Computed values

At the hybrid DFT (HSE06) level, In on Ga's site next to a vacancy of N in wurtzite GaN (P63mc) (charge +2, spin 1/2, about Cs symmetry, nucleus: Ga with 4 N at 1.92 to 2.01 Å, 5.19 Å from the atom with the most spin) (remark: rough, as it's sensitive to the k-mesh; the isotropic part lacks core polarization) shows a gallium-69 contact hyperfine constant of 17.5 MHz and a ⁶⁹Ga anisotropic hyperfine parameter b (A∥ = a + 2b) of 1.56 MHz.